Simulation summary

Compound  Space group  Method  Theoretical density [g/cm3]  Nearest-neighbor distance averaged over all atoms [Å]  a-axis length [Å]  b-axis length [Å]  Lattice parameter c [Å]  Cell angle beta (conventional cell) [deg]
Ga2In3BN6  Cm  GGA-PBE  6.297  1.890  12.31  3.313  7.732  104.6